Calculated properties

Formula; Case; Method; Remark; Si 2p3/2 XPS binding energy referred to the vacuum level of the surface before adsorption and calibrated to a single measured peak [eV]; Si 2p3/2 binding energy shift relative to the substrate peak [eV]
Si(100)-(2×1):H with H–Si–Si–H dimers; "surface Si atom (bonded to 3 Si, and to Si of the adsorbate; level with the adsorbate-free surface's top heavy atom) beside the adsorbed product of the step Si-H* + SiH2I2 → Si-SiH2I* + HI, areal coverage of 0.85 per square nanometer"; HSE06 ΔSCF on r2SCAN+rVV10 geometries; "its lab check passed, but had no case like this; the product may have lower forms"; 104.09; 0.17